Formula	Symmetry	Case	Functional	Result
LaZrScSi	C2/m	2 + 2 superlattice	PBEsol	enthalpy of formation -0.44 eV atom⁻¹
ordered RbSr0.5Ca0.5P	P-4m2	-	r2SCAN	crystal density 2.835 g cm⁻³; mean NN distance 3.114 angstrom; lattice parameter a 5.207 angstrom; cell parameter along the c axis 7.789 angstrom; mean separation ⟨d⟩ between phosphorus and its 4 closest neighbors 2.975 angstrom